First-principles data

gallium antimonide, Cr-for-Ga substitution, best-case growth conditions for incorporation, μ_Cr = -0.08 eV and μ_Ga = -0.19 eV with the elemental standard states as zero
functional: r²SCAN+rVV10 with HSE06 band edges
remark: an unsure finite-size correction; a lower state may be missing; the defect may not keep this charge in a larger cell; not checked against measurements
formation energy at the VBM for charge state +1: 1.81 eV